{"compound": "Bi4S3Te3", "system": "sheet", "method": "DFT-PBEsol", "average electron effective mass [m_e]": 0.12}